Calculated properties

With MS2, we obtain for Pb2FeTaO6 (P4/mmm) (remark: not the ground state; doubtful: the run may have ended in a false, metastable or unconverged electronic or spin state) a formation energy per atom of -1.89 eV per atom.